DFT results

WZrGe2Si2 (space group #38) (cell parameters taken from WMoGe2Si2) was studied in DFT (LDA), where its density of states within about 0.4 eV of the Fermi level equals 0.318 states/eV per atom.
Be5Fe2Al4 (space group #12) (-2.4% biaxial strain parallel to (001)) was studied in WC, where its density of states within about 0.4 eV of the Fermi level equals 0.371 states/eV per atom.